Simulation summary

thermal ALD of Pt on Pt(111) from Pt(MeCp)(CH3)3, then O3, then H2, doses: 10 Pa for 2 s then 100 Pa for 10 s then 100 Pa for 10 s, with 5 s purges
functional: a mean-field microkinetic model on rev-vdW-DF2 (worse than guessing on published processes)
remark: this model missed its lab check; the model has no sink for the precursor's carbon, so any that stays limits growth; no sign that the precursor is stable; the precursor may go on decomposing, so the real window may end far lower; the film may be impure
upper temperature limit of the ALD window (scanned from 50 to 400 °C): 400 °C

amorphous Ga2O3, Ga atom (bonded to 4 O; 3.31 Å from the defect) at interstitial H (charge +1; as a hydroxyl; nearest metals Ga at 2.3 Å, Ga at 2.3 Å, Ga at 2.5 Å, Ga at 2.5 Å and Ga at 3.1 Å)
functional: r²SCAN
remark: such values missed their lab check; a learned potential made the glass
⁷¹Ga quadrupole coupling C_Q (eQV_zz/h): 14.7 MHz
electric field gradient asymmetry parameter: 0.65

SiCl3 adsorbed on Si-terminated PtSi(011) (b < a < c) precovered with 5.1 Cl nm⁻², slab area 1.58 × 10⁻¹⁴ cm² per cell
functional: rev-vdW-DF2
remark: the surface itself rearranges; the layer rearranges into a higher form than its reference, and a lower one may exist
q_Bader(ads): -0.07 e
work-function difference between the surface with and without the adsorbate: 0.06 eV
top harmonic vibrational frequency of the adsorbed species: 559 cm⁻¹

Si–Si bond cleavage in the silicon cluster model SiH3-SiH3 by HF in water, associative attack at 1 molar etchant, with 4 more water molecules included explicitly
functional: r2SCAN-D4/SMD//B3LYP-D4
remark: this method missed its lab check; the change with temperature is unreliable; a structure keeps a stray imaginary mode
log10 of the reaction rate per bond in 1/s from the Eyring equation at 80 °C with 1 M etchant: -2.7

Mn-on-Si substitutional defect at the Σ9 (221)/[1-10] symmetric tilt GB in CoSi2 (fluorite structure), most stable solute configuration, Γ = 1/1.27 atoms/nm²
functional: r²SCAN
nearest Si neighbour distance from the Mn solute: 2.39 Å
nearest Co neighbour distance from the Mn solute: 2.60 Å
Bader charge of the Mn solute: 0.58 e
atomic magnetic moment of the Mn solute, Hirshfeld partitioning: 2.63 μB
V_Vor(Mn solute): 12.2 Å3

Si3N4/GaN (polar faces), N atom (bonded to 1 N at 1.52 Å, 2 Si at 1.90 to 1.92 Å and 1 Ga at 2.14 Å; 0.0 Å from the defect's centre; 1.4 Å into the amorphous Si3N4 from the interface at the Ga face (0001) of GaN) at an N dangling bond (backed by two Si and one Ga) (charge +1; 1.4 Å into the amorphous Si3N4 from the interface at the Ga face (0001) of GaN) in a stack
functional: r2SCAN ΔSCF on HSE06 geometries
remark: atoms' shifts narrowly missed their lab check; one small model of the interface; includes this model's interface dipole
N 1s binding energy minus its average over interior sites of the GaN without the defect: 2.67 eV

hydrolytic cleavage of the silicon–oxygen bond of the SiO2 model compound Si(OSiH3)(OH)2-OSiH3 by H2O in an aqueous medium, microsolvated with 1 extra H2O, in neat H2O, associative (via adduct)
functional: PBE0-D3(BJ)/SMD//B3LYP-D4
remark: this method missed its lab check; the change with temperature is unreliable
base-10 logarithm of the per-bond Eyring rate (s⁻¹) in neat water at 80 °C: -4.7
base-10 logarithm of the per-bond Eyring rate (s⁻¹) in neat water at 160 °C: -3.2

the reaction RhCl(CO)2* → RhCl(CO)* + CO* on Si-terminated MnP-type RhSi(011) (axes b < a < c) precovered with 20.2 Rh per nm², 1.58 nm² cell
functional: rev-vdW-DF2
remark: this method missed its lab check on clean surfaces' barriers; the surface itself rearranges; the clean surface's value is doubtful
transition-state energy relative to that on the clean surface, both referenced to the gas phase: -1.66 eV